Crystal; System; Theory; Remark; Result
extra hydrogen atom in an interstitial position near the boundary between HfO2 (amorphous) and MoS2 (monolayer); 0.3 Å into the monolayer MoS2 from interface 1, bonded to 1 O at charge +1, bonded to 1 Hf at charge -1; HSE06+D3(BJ); "one site in one model; one charge is only metastable; its depth differs with its charge; this method missed its lab check; includes rebonding"; mass-weighted structural difference between the equilibrium geometries in charge states +1 and -1 13.2 amu^½ Å
glassy InGaZnO4; "Ga atom (bonded to 4 O; 3.33 Å from the defect) at interstitial H (charge -1; as H on metal; nearest metals Zn at 1.7 Å, Zn at 1.8 Å, In at 2.2 Å, Zn at 2.5 Å and In at 3.2 Å)"; DFT (r2SCAN); "not checked against measurements; a learned potential made the glass; usually not the lowest form at this charge; without the cell's charged background, about 0.2 eV higher per unit of positive charge; with the core hole its sign may differ"; "Ga 1s XPS binding energy shift (initial-state approximation) referenced to the mean of all Ga sites in the defect-free film 0.22 eV; initial-state chemical shift of the Ga 1s XPS binding energy from the same atom's defect-free value 0.01 eV"
BCl3 adsorbed on amorphous SiO2 with 4.1 Si-CH3 per nm²; coverage 0.69 per nm², intact; HSE06-D3//r2SCAN+rVV10; "not checked against measurements; one small patch, and a learned potential made the glass; at best metastable, as a reacted form is lower in r2SCAN+rVV10"; adsorbate binding energy Eb (more negative = stronger binding) -0.57 eV
B-O bond cleavage in BF2-OSi(OH)3 (a borosilicate glass cluster model) by F⁻ in aqueous solution; with 3 extra explicit water molecules and 1 M etchant, via an associative route; ωB97M-V/SMD//B3LYP-D4; "this method missed its lab check; a lower path may exist"; "activation free energy at 25 °C (largest rise from the reactants or any earlier minimum, on or off the pathway) 133.8 kJ/mol; log10 of the reaction rate per bond in 1/s from the Eyring equation at 25 °C with 1 M etchant -10.6; log_10 of the per-bond second-order Eyring rate constant (M⁻¹ s⁻¹) at 25 °C in the dilute limit 3.4"
fluorine-terminated bixbyite-type In2O3(111) with a F surface density of 3.4 nm⁻²; reaction InBr3* → In vacancy + InBr3(g) at a top In atom (originally bonded to 3 O and 3 F), 1.78 nm² surface cell; r2SCAN+rVV10; "not checked against measurements; a state may be metastable"; E_des(etch product) 5.54 eV
unsupported 3-cation-layer HfO2 (101) slab cleaved from the tetragonal P42/nmc phase; both surfaces with 4 × (2 F in place of one O) per 45 Å² cell each, indexed to a 3.6 Å × 3.6 Å × 5.2 Å cell; r2SCAN+rVV10; "not checked against measurements; it may have no barrier to the lower form; only metastable"; "diagonal component of the surface stress tensor along the 7.13 Å cell edge (tension positive) -3.25 N/m; surface stress in the in-plane direction orthogonal to the 7.13 Å edge of the surface cell (positive values tensile) -3.17 N/m; surface shear stress magnitude along the 7.13 Å cell vector 0.02 N/m"
amorphous In-Ga oxide (In:Ga = 1:1); "O atom (of a hydroxyl; neighbours Ga at 2.04 Å (which has 5 O), In at 2.09 Å (6 O); H at 0.982 Å; 0.98 Å from the defect) at interstitial H (charge +1; as a hydroxyl; nearest metals In at 2.7 Å, Ga at 2.7 Å, In at 2.7 Å, Ga at 2.8 Å and In at 2.9 Å), 1 eV broadening, energy scale calibrated to ZnO's measured peak"; r2SCAN with half a core hole; "such values missed their lab check; a learned potential made the glass; includes a lasting rearrangement of the glass"; "O K-edge absorption onset at a cross section of 0.25 Mb 532.83 eV; O K-edge XAS centroid (528–548 eV) 540.34 eV; photon energy of the 1st of 4 absorption maxima at the oxygen K edge 533.7 eV; energy of the 2nd of 4 maxima in the oxygen K-edge X-ray absorption spectrum 537.0 eV; energy of the 3rd of 4 peaks in the O K-edge XAS spectrum 539.3 eV; position of the 4th of 4 absorption peaks at the O K edge 542.2 eV"
reaction 2 CoCp2(g) + 9 AlH3(N(CH3)3)(g) → Co2Al9(s) + 9 N(CH3)3(g) + 10 C2H4(g) + 7/2 H2(g); -; optB88-vdW//rev-vdW-DF2; this method missed its lab check, putting depositions too far uphill; "reaction energy without zero-point or thermal corrections -3.40 eV; Gibbs free energy of reaction at 200 °C and 1 bar partial pressure of each gas -10.15 eV; Gibbs free energy of reaction at 300 °C and 1 bar partial pressure of each gas -11.74 eV; Gibbs free energy of reaction at 400 °C and 1 bar partial pressure of each gas -13.30 eV"
W(110) (clean surface); "reaction HfCp(NMe2)3 → Hf(C5H5)(NMe2)2* + NMe2* (HfCp(NMe2)3 = (cyclopentadienyl)tris(dimethylamido)hafnium) at a full inhibitor layer of isopropanol (bound by iPrOH → C3H7O* + ½ H2; 4.0 per nm²), less one molecule per cell,, 1.48 nm² supercell"; r2SCAN+rVV10; "not checked against measurements; an unconfirmed saddle; the inhibitors move aside, over an unknown barrier"; "energy of the transition state with respect to the separated reactants 1.80 eV; activation energy from the adsorbed state 2.55 eV; ETS(inhibited) − ETS(uninhibited), each at its best site 4.77 eV"
ferroelectric LiNbO3; Ru-for-Li substitution; DFT (r2SCAN); the spin is unsure; "N_unpaired (q = +1) 0.0; N_unpaired (q = -1) 0.0; m_loc(Ru), q = +6, PAW-sphere projection 0.70 Bohr magnetons; m_loc(Ru), q = +5, PAW-sphere projection 1.37 Bohr magnetons; m_loc(Ru), q = +4, PAW-sphere projection 2.07 Bohr magnetons; m_loc(Ru), q = +3, PAW-sphere projection 1.57 Bohr magnetons"
amorphous HfSiO4; one Ar atom, at one cell's lowest site, centred 3.32 Å from the nearest atom of the undisturbed glass, closest contact Ar to O 3.37 Å; r2SCAN+rVV10; "not checked against measurements; a learned potential made the glass"; "solution energy E_sol (gas-phase reference, negative = bound) -0.32 eV; change in zero-point energy on dissolution 0.01 eV"
gas-phase dissociative ionization e⁻ + GeMe(OH) → Ge(OH) + CH3⁺ + 2 e⁻; -; B2GP-PLYP-D3(BJ)//ωB97X-D3(BJ); not checked against measurements; 0 K thermochemical limit for the reaction 12.51 eV